1. amorphous In-Ga-Zn-O (In:Ga:Zn = 3:2:1), O atom (neighbours In at 2.11 Å (which has 6 O), In at 2.16 Å (6 O), Zn at 2.27 Å (5 O), In at 2.32 Å (6 O)), quenched structure 3, no defects, broadening of 1 eV, energy axis shifted so the ZnO peak matches experiment: r2SCAN with half a core hole (remark: not checked against measurements; a learned potential made the glass) maximum cross-section σ<sub>max</sub> of the 1st of 3 O K-edge absorption peaks 1.23 Mb, σ<sub>peak</sub> (O K-edge, 2nd of 3 peaks) 0.92 Mb, σ<sub>abs</sub> at the 3rd of 3 O K-edge peaks 0.32 Mb
2. α-cristobalite SiO<sub>2</sub>(101) slab bearing 4.9 single silanols (≡Si-OH) per square nanometer of surface, band of the O-H stretch of OH bonded to Si (the higher in wavenumber of 2 such; one mode per cell) at the reacting site after the step Y-O-H* + HfCl4 → Y-O-HfCl3* + HCl (earlier: YCp3 binds at O-H and loses Cp as CpH, then H2O replaces the grafted group's Cp with OH, releasing CpH (twice)), cell covering 1.6 square nanometres: rev-vdW-DF2 (remark: such values missed their lab check in r2SCAN+rVV10; one OH had gained or lost an atom beforehand, which the equation doesn't show; the product may have lower forms) harmonic vibrational frequency 3722 cm-1
3. CoSi2 [Fm-3m], Zn migration by the vacancy mechanism, on Si's site, paired with a vacancy of Si: optB86b-vdW on r2SCAN geometries (remark: not checked against measurements; a structure wasn't relaxed in its final electronic state; an upper bound; activation energies built on it missed their lab check) migration barrier in all three dimensions 1.37 eV, highest transition-state energy among the impurity hops, referenced to the ground-state impurity–vacancy complex 0.88 eV
4. MgZnO<sub>2</sub> (Pmc2₁) with 6.25% W substitution for Zn (1.3×10²¹ cm⁻³), ordered alloy, periodic array of neutral dopants, at the undoped r2SCAN lattice, lowest competing form, site symmetry m: DFT-r2SCAN (remark: not checked against measurements) ΔE relative to the preferred form with site symmetry 1 0.17 eV, average bond length around W 1.995 Å, smallest first-neighbour distance around tungsten 1.906 Å, largest first-shell W–neighbor separation 2.133 Å, displacement of the W atom from its ideal lattice site 0.22 Å, net magnetic moment per dopant 2 μ_B
5. Pt/Au(100), single adatom at a close-packed step: r2SCAN+rVV10 (remark: the adatom is metastable, as it's lower once it enters or rearranges the surface) total-energy difference, adatom at the base of the step minus adatom on the terrace -0.274 eV
6. monoclinic HfO<sub>2</sub>(-111) bearing 2.3 terminal OH, 2.3 bridging OH and 2.3 H<sub>2</sub>O per nm² (hydroxylated), reaction O-H* + WF6 → O-WF5* + HF (first ligand exchange), calculated in a cell of 1.31 square nanometers: r2SCAN+rVV10 saddle-point distance R(H···F) of the bond formed in the reaction 1.62 Å, saddle-point distance R(W···O) of the bond formed in the reaction 1.84 Å, saddle-point distance R(O···H) of the bond broken in the reaction 0.99 Å, saddle-point distance R(W···F) of the bond broken in the reaction 2.83 Å
7. elemental silicon, B on a lattice site paired with Au on a lattice site, total spin moment of 1 μB in the +1 charge state and 2 μB in the 0 charge state: HISS (remark: the spin is unsure; from an extrapolated curve; such barriers missed their lab check, and real ones can be far lower) E<sub>b</sub>,n (classical, CC diagram, q = +1 before capture) 2.30 eV, classical hole capture barrier at charge 0 from the configuration coordinate diagram 0.11 eV
8. the reaction N2H4* → 2 NH2* on Rh(211) precovered with 1.7 (MeCp) per nm², 1.78 nm² cell: harmonic transition-state theory on rev-vdW-DF2 (remark: this method missed its lab check on clean surfaces' barriers; the layer has a lower arrangement that the search missed; any barrier to entering the layer is left out) log10(reaction probability per collision from the gas) at 300 °C, site blocking by the layer ignored 0.0
9. perovskite PbTiO3, (111) film at -2% biaxial strain, space group P1, pseudocubic axes a ≤ b ≤ c: DFT-PBEsol (remark: not checked against measurements; functionals give different space groups) length of lattice vector a 3.895 Å, b-axis length 3.953 Å, c-axis lattice constant 3.971 Å, formula unit volume V<sub>fu</sub> 61.11 Å³, avg. ∠M–X–M (X = anion linking MX₆ octahedra) 168.0 °, maximum deviation of the cell angles from 90° 1.5 °
10. gas-phase ligand exchange CoCl2 + Al(N(CH3)2)3 → Co(N(CH3)2)Cl + Al(N(CH3)2)2Cl: transition-state theory with Eckart tunneling on PBE0-D3(BJ)//ωB97X-D3(BJ) (remark: not checked against measurements; in ωB97M-V at 300 °C it's limited by collisions, so only an upper bound; part of the path wasn't followed, so the barrier may be higher; overstated, as the saddle lies below the reactants; the pair may be trapped as a complex) log10 of the high-pressure-limit rate constant (cm³ molecule⁻¹ s⁻¹) at 100 °C -9.6, log10 of the high-pressure-limit rate constant (cm³ molecule⁻¹ s⁻¹) at 200 °C -9.5, log10 of the high-pressure-limit rate constant (cm³ molecule⁻¹ s⁻¹) at 300 °C -9.5, log10 of the high-pressure-limit rate constant (cm³ molecule⁻¹ s⁻¹) at 400 °C -9.5
11. hafnon (hafnium orthosilicate), Ni substitutional on Hf, most stable geometry for each charge state: DD-r2SCAN (remark: the supercell may bias an open shell's anisotropy; not checked against measurements) formation energy sensitivity to equibiaxial tensile strain in the (001) plane for the defect with charge 0, ∂E<sub>form</sub>/∂ε 83 meV/%, dE_f/dε for uniaxial stress ∥ [100] (ε > 0 in tension, q = 0, min. over orientations) 1 meV/%, rate of change of the formation energy with uniaxial-stress tensile strain along [100], q = 0, highest value over orientations 77 meV/%
12. clean Ag(111) single-crystal surface, ordered monolayer of the thiol C6HF5S (R-SH → RS* + ½ H2, R = pentafluorophenyl), molecular coverage 3.97 nm⁻², 2 per periodic cell: rev-vdW-DF2 (remark: not checked against measurements) work function of the surface without the monolayer 4.79 eV
13. monoclinic ScAl<sub>7</sub>N<sub>8</sub> (scandium aluminum nitride) [Cm], K substitutional on Al, ordered-alloy cell, site 2a, N coordination number 4, mean interatomic distance to these N atoms 1.91 Å: DD-RSH-CAM d<sub>min</sub>(K–N), q = -1 2.34 Å, off-center displacement of K (charge state -1) 0.21 Å, d<sub>min</sub>(K–N), q = -2 2.38 Å, off-center displacement of K (charge state -2) 0.10 Å
14. β-Ga2O3 [C2/m], Na on Ga's site, on the Ga site with 6 O neighbours at a mean 2.00 Å, net spin 2 μB at charge +2 and 1 μB at charge +1: DD-r2SCAN (remark: such values missed their lab check) free-to-bound emission linewidth at 0 K (electron capture in charge state +2) 0.59 eV
15. vapor-phase ligand metathesis of WOF<sub>4</sub> with In(CH<sub>3</sub>)<sub>3</sub> giving WO(CH<sub>3</sub>)F<sub>3</sub> and In(CH<sub>3</sub>)<sub>2</sub>F: ωB97M-V//ωB97X-D3(BJ) Eckart transmission coefficient for the highest-energy transition state at 100 °C 1, Eckart transmission coefficient for the highest-energy transition state at 200 °C 1, Eckart transmission coefficient for the highest-energy transition state at 300 °C 1, Eckart transmission coefficient for the highest-energy transition state at 400 °C 1
16. Si<sub>2</sub>Cl<sub>6</sub> adsorbed on Co/Si-terminated CoSi(100) precovered with 0.6 iPr-dad per nm², 1.56 nm² cell, iPr-dad: 1,4-diisopropyl-1,4-diazabutadiene: r2SCAN+rVV10//rev-vdW-DF2 (remark: the same calculation in rev-vdW-DF2 missed its lab check on clean surfaces; an adsorbed state may be short-lived; the slab's lower magnetic state isn't used; the clean surface's cell may differ in width) adsorption energy relative to that on the clean surface (positive = destabilized) 0.25 eV